compound	system	functional	remark	result
bare, unpassivated (100) TiN	surface Ti atom (bonded to 5 N, and to O of the adsorbate; 0.1 Å below the adsorbate-free surface's top heavy atom) beside intact adsorbed H2O2, 0.86 nm⁻² coverage	RPBE ΔSCF on r²SCAN+rVV10 geometries	its lab check passed, but had no case like this; its calibration, in a metal, may not carry over; at best metastable, as a reacted form is lower	core-level Ti 2p3/2 binding energy (from the Fermi level, calibrated to one measured line) 454.83 eV
bare anatase-phase TiO₂ (101) substrate	surface Ti atom (bonded to 5 O, and to Cl of the adsorbate; 0.6 Å below the adsorbate-free surface's top heavy atom) beside the adsorbed product of the step MoO2Cl2 → MoO2Cl* + Cl*, 0.86 nm⁻² coverage	PBEsol ΔSCF on r²SCAN+rVV10 geometries	its lab check passed, but had no case like this; its calibration, in a metal, may not carry over; the product may have lower forms; less sure for a transition metal in a compound	core-level Ti 2p3/2 binding energy (from the vacuum level of the adsorbate-free surface, calibrated to one measured line) 463.06 eV